Compound, Case, Theory, Remark, Minimum log10 ratio of the uptake rate on W(110) to that on SiO2 at 350 °C, Upper limit of log10(R_W(110)/R_SiO2) for uptake at 350 °C
W(110) (clean) vs. a-SiO2 (4.1 OH nm⁻²), "initial uptake of HfCl4 after the inhibitor 3-hexyne (100 Pa; a layer with a one-molecule gap in each cell wherever it stays), precursor partial pressure 10 Pa", transition-state theory on rev-vdW-DF2//r2SCAN+rVV10 (no better than guessing on published processes), "this method missed its lab check on sticking probabilities; first steps on ideal surfaces, not a film's selectivity; one patch of a glass that a learned potential made; the limits are for a further step that takes 1 s or no time; the slab has a lower form; this approach missed its lab check on selectivity; uptake on W(110) is rough", -3.6, -2.0